Au2Bi4Rh (space group C2/m), neutral gold-on-rhodium antisite defect, 28-atom cell; DFT (PBEsol); electronic DOS in a window of about ±0.4 eV centered on the Fermi energy: 0.467 states/eV per atom
Al2GaN6Sc3 (space group Pm); DFT-LDA; calculated maximum gap around the Fermi energy: 0.791 eV; calculated occupied-unoccupied gap: 0.791 eV
IrSbS (space group Pca21), (100) surface, 12.1 Å film; DFT (PBEsol); surface formation energy: 1.37 J/m²
TaTiRu4Rh2Al4 (space group I4mm); rMS-RPBEl (remark: doubtful: it includes the strain energy of another functional's geometry); E_f: -0.84 eV per atom
MgCd2SnO4 (space group Amm2), neutral Mg-on-Cd antisite, 32-atom cell, from the pure elements; MS1 (remark: doubtful: it includes the strain energy of another functional's geometry); formation energy E_f: -3.25 eV
Hg2SeTe5Zn4 (space group P3m1); revM06; calculated maximum gap around the Fermi energy: 2.199 eV; calculated occupied-unoccupied gap: 2.199 eV
cubic CaO3Si perovskite (space group Pm-3m); LDA (VWN); calculated maximum gap around the Fermi energy: 3.832 eV; calculated occupied-unoccupied gap: 3.832 eV
kermesite (Sb2OS2) (space group P-1), sheet, 1 layer; r2SCAN meta-GGA; reciprocal of the direction-averaged inverse hole effective mass: 2.308 m₀